{"formula": "HgSnBi2", "sg": "Fm-3m, no. 225", "xc": "optPBE-vdW", "density of states within about 0.4 eV of the Fermi level [states/eV per atom]": 0.637}
{"formula": "Ba3Rh2O7", "sg": "I4/mmm, no. 139", "case": "neutral vacancy on the O sublattice (site 2 of 3), 24-atom simulation cell", "xc": "HSE06", "density of states within about 0.4 eV of the Fermi level [states/eV per atom]": 0.147, "spin polarisation near the Fermi level [%]": -76.44, "net spin moment of the cell [μB]": 4.003, "largest spin moment on one atom [μB]": 1.099}
{"formula": "BaIrRhO6", "sg": "P312, no. 149", "xc": "r2SCAN", "remark": "doubtful: the average over energy may be far from the value at the Fermi level itself, and can even change the other way", "density of states within about 0.4 eV of the Fermi level [states/eV per atom]": 0.553}
{"formula": "Ti9In3O2", "sg": "P-3m1, no. 164", "case": "Zr substitutional on Ti (13-fold site), sublattice concentration 1/18", "xc": "vdW-DF-C09", "density of states within about 0.4 eV of the Fermi level [states/eV per atom]": 1.016}
{"formula": "CrPd3Au2", "sg": "P2/m", "case": "Co substituting for Pd (next to 6 Au, 2 Cr and 4 Pd), 1 in 12", "xc": "r2SCAN", "density of states within about 0.4 eV of the Fermi level [states/eV per atom]": 0.728, "spin polarisation near the Fermi level [%]": -7.49, "net spin moment of the cell [μB]": 2.546, "largest spin moment on one atom [μB]": 3.689}
{"formula": "TiGaAl", "sg": "I41/amd", "xc": "PBEsol", "density of states within about 0.4 eV of the Fermi level [states/eV per atom]": 0.448}
{"formula": "bcc Cr", "case": "substitutional Co dopant, with 12.5% cobalt", "xc": "WC", "remark": "doubtful", "density of states within about 0.4 eV of the Fermi level [states/eV per atom]": 0.768, "spin polarisation near the Fermi level [%]": 18.45, "net spin moment of the cell [μB]": 2.595, "largest spin moment on one atom [μB]": 1.090}
{"formula": "Sc3ZrGa12", "sg": "P4/mmm", "case": "Nb substituting for Sc (site 2 of 2), 1 in 6", "xc": "BEEF-vdW", "density of states within about 0.4 eV of the Fermi level [states/eV per atom]": 0.392}